Compound & Space group & System & Theory & Remark & Result & expt. \\
\hline
InGaP2 & P3m1 & - & GW (G0W0@PBE) & - & calculated lowest direct band-gap energy E_dir 1.393 eV & Ga0.5In0.5P (alloy, F-43m): band gap = 1.85 eV (direct) \\
Ba2ScNbS6 & Fm-3m & - & PBE & - & cell volume per atom 24 Å³ per atom & - \\
TiWO₅ & C2 & on the lattice of HfWO5 & mBJ & doubtful & direction-averaged hole mass mh (harmonic mean) 2.917 m_e & - \\
Cs₃BiCl₆ (cesium hexachlorobismuthate(III)) & Fm-3m & - & PBE & - & calculated E_gap 3.9 eV & - \\